Computed values

r²SCAN+rVV10 predicts that the reaction SiHCl3(g) → SiHCl2* + Cl* (dissociative adsorption; SiHCl2 goes to the Sn atom and Cl to the Si atom) at the two atoms of one dimer (bare Si and bare Sn) on otherwise H-terminated Si(001)-(2×1) (2.36 nm² cell) has a TS distance between the Si and Sn atoms that become bonded of 3.04 angstrom, a TS distance between the Cl and Si atoms that become bonded of 2.30 angstrom, a R(Si-Cl) in the transition-state geometry, bond broken of 2.27 angstrom and a lower limit of the transition-state imaginary frequency of 91 1/cm.
r²SCAN+rVV10 gives the reaction SiH3CH3(g) → SiH2CH3* + H* (dissociative adsorption; SiH2CH3 goes to the Sn atom and H to the Ge atom) at neighbouring atoms of two dimers in one row (bare Ge and bare Sn) on clean Ge(001)-2×1 (2.56 nm² cell) a TS distance between the Si and Sn atoms that become bonded of 3.00 angstrom, a TS distance between the H and Ge atoms that become bonded of 1.76 angstrom, a R(Si-H) in the transition-state geometry, bond broken of 1.76 angstrom and a lower limit of the transition-state imaginary frequency of 340 1/cm.